monoclinic AuCsO2 (C2/m, monoclinic) was studied in HSE, where its ρ equals 7.131 g cm⁻³, its average distance from each atom to its closest neighbor equals 2.280 Å, its a-axis lattice constant equals 8.740 Å, its b lattice parameter equals 3.169 Å, its c-axis length equals 7.590 Å and its angle β between the conventional lattice vectors a and c equals 126.7 degrees.
MnCoNiZn (F-43m) was studied in HSE (remark: doubtful), where its cell volume per atom equals 13 Å^3/atom.